formula  space group  method  remark  ΔH_f [eV atom⁻¹]  experiment
ZrSiO4  P-4m2  LAK  doubtful: it includes the strain energy of another functional's geometry  -2.80  ZrSiO4 (phase not stated): formation enthalpy = -2036 kJ/mol, or -3.517 eV/atom (298 K)
SbNbBi2Br2  P-6m2  MS2  doubtful: it includes the strain energy of another functional's geometry  -0.04  -